Computed values

crystal & space group & system & method & remark & result \\
\hline
ordered RbTe₀.₅Se₀.₅S₂ & P1, triclinic & - & DFT-PBEsol & - & ΔE$_f$ -0.5 eV/atom \\
Ti$_4$ZnRh intermetallic & P4/mmm & SL with (m, n) = (1, 1) & PET-MAD-S 1.6 (machine-learned potential) & - & mean atomic volume 16 Å³ per atom \\
TiW$_2$N (titanium tungsten nitride) & P4/nmm & - & PBEsol+DMFT & - & theoretical energy gap 0.0 eV \\
MoAsP & Pmc2$_1$ & SL with (m, n) = (1, 1) & vdW-DF-C09 & - & density of states within about 0.4 eV of the Fermi energy 0.227 states/eV per atom \\
ZrHfCrSe (zirconium hafnium chromium selenide) & Amm2 & SL with (m, n) = (1, 1) & DFT-r2SCAN & doubtful: a missing or small moment may come from starting with too little spin, or none & ΔE$_f$ -0.3 eV/atom \\
AuMnS$_2$ (gold manganese sulfide) & P2/c & - & DFT-PBEsol & - & density of states within about 0.4 eV of the Fermi energy 0.455 states/eV per atom; near-E$_F$ spin polarization -54.03 %; maximum atom-resolved spin moment 1.970 μ_B \\
FePtNi$_2$ intermetallic & I$\bar{4}$m2 & - & PBEsol+DMFT & - & largest long-lived d-shell local moment in the paramagnetic state 2.620 μ_B; instantaneous d-shell moment (maximum over sites) 2.831 μ_B \\
A15 Cr$_3$Rh & - & - & MS0 & - & density of states within about 0.4 eV of the Fermi energy 1.303 states/eV per atom \\
Sr$_4$Pt$_2$AuZn intermetallic & P$\bar{6}$m2 & - & r2SCAN+SOC & - & density of states within about 0.4 eV of the Fermi energy 0.577 states/eV per atom \\
Li$_2$MnBr$_2$Cl$_2$ & Cmmm & SL with (m, n) = (1, 1) & WC & - & ΔE$_f$ -1.4 eV/atom \\
AlGaN$_2$ (aluminum gallium nitride) & P3m1 & SL with (m, n) = (3, 3) & DFT-HSE06 & - & mean atomic volume 11 Å³ per atom \\
Ta$_6$FeRu intermetallic & Amm2 & SL with (m, n) = (1, 1) & DFT-r2SCAN & - & mean atomic volume 16 Å³ per atom \\
Zr$_2$PtCo$_3$Ge$_4$ (zirconium platinum cobalt germanide) & P$\bar{4}$m2 & - & DFT-r2SCAN & - & mean atomic volume 15 Å³ per atom \\
InCrFBr$_2$ & P4/mmm & - & CHGNet 0.3.0 (machine-learned potential) & - & c$_{11}$ 21.19 GPa; c$_{12}$ 28.10 GPa; c$_{13}$ 14.93 GPa; c$_{33}$ 95.84 GPa; c$_{44}$ 4.40 GPa \\
DyCuOTe & P4/nmm & - & DFT-PBEsol & - & theoretical energy gap 0.0 eV \\
Sc$_2$Ru$_3$Co intermetallic & R$\bar{3}$m & - & BEEF-vdW & - & theoretical energy gap 0.0 eV \\
Zr$_8$TeSe$_2$S & Cm & SL with (m, n) = (1, 1) & DFT-HSE06 & - & mean atomic volume 22 Å³ per atom \\
GdZr$_2$Pd$_2$ intermetallic & I4/mmm & - & PBEsol+SOC & - & net magnetic moment μ 1.5 μB/atom \\
HgCu$_2$SbSe$_2$S$_2$ & Cm & SL with (m, n) = (2, 2) & DFT-r2SCAN & - & mean atomic volume 23 Å³ per atom \\
BaSrFeRuO$_6$ & R$\bar{3}$m & SL with (m, n) = (2, 2) & DFT-r2SCAN & - & maximum atom-resolved spin moment 3.999 μ_B \\
Sc4RuAg2Ga & R-3m & - & DFT-PBEsol & - & density of states within about 0.4 eV of the Fermi energy 0.631 states/eV per atom \\
Ti$_2$FeIr intermetallic & Fm$\bar{3}$m & - & PBEsol+SOC & - & density of states within about 0.4 eV of the Fermi energy 0.679 states/eV per atom; maximum atom-resolved spin moment 1.140 μ_B; largest orbital moment magnitude on any atom 0.013 μ_B \\
Cu$_3$Ag$_3$Al$_2$ intermetallic & Pmm2 & SL with (m, n) = (1, 1) & SevenNet-l3i5 (machine-learned potential) & - & mean atomic volume 15 Å³ per atom \\
HfZrTi$_2$Te$_8$ (hafnium zirconium titanium telluride) & P2/m & SL with (m, n) = (1, 1) & SCAN & doubtful: it includes the strain energy of another functional's geometry & ΔE$_f$ -0.8 eV/atom \\
TiTaWCo intermetallic & F$\bar{4}$3m & - & DFT-r2SCAN & - & mean atomic volume 15 Å³ per atom \\
TaNbZn$_4$Tl$_2$ intermetallic & P4/mmm & SL with (m, n) = (2, 2) & DFT-r2SCAN & - & crystallographic density D$_x$ 11.47 g/cm^3; average nearest-neighbor distance 2.875 angstrom; cell parameter a 4.122 angstrom; c-axis length 16.09 angstrom; average bond length from Nb to its 12 closest atoms 2.894 angstrom; average bond length from Ta to its 12 closest atoms 2.888 angstrom \\
Sr$_2$Fe$_2$Bi$_2$N (strontium iron bismuth nitride) & C2/m & - & PET-OMat-S (machine-learned potential) & not the ground state & mean atomic volume 23 Å³ per atom \\
Rh$_6$IrPt intermetallic & P4/mmm & SL with (m, n) = (1, 1) & HLE17 & - & density of states within about 0.4 eV of the Fermi energy 1.575 states/eV per atom \\
InSn & P-3m1 & 4 + 4 superlattice & DFT-r2SCAN & - & density of states within about 0.4 eV of the Fermi energy 0.505 states/eV per atom \\
NpAlGa & P6/mmm & 1 + 1 superlattice & PBEsol+SOC & - & density of states within about 0.4 eV of the Fermi energy 1.359 states/eV per atom; maximum atom-resolved spin moment 3.042 μ_B; largest orbital moment magnitude on any atom 2.439 μ_B \\
Ti$_2$Nb$_2$MoCo$_3$ intermetallic & P4/mmm & SL with (m, n) = (4, 4) & PET-OMat-S (machine-learned potential) & - & Voigt–Reuss–Hill shear modulus 51.36 GPa; E$_{VRH}$ 139.9 GPa; c$_{11}$ 241.9 GPa; c$_{12}$ 146.1 GPa; c$_{13}$ 124.2 GPa; c$_{33}$ 243.7 GPa \\
Co$_2$AsTe$_2$ & - & 2D sheet, bilayer, one layer rotated by 180°, Te directly above Te & OFR2 & - & density of states within about 0.2 eV of the Fermi energy 0.520 states/eV per atom \\